First-principles data

Calculations on Sc3AgIn2 (P-3m1) with DFT-r2SCAN yield a mean atomic volume of 22 Å³/atom.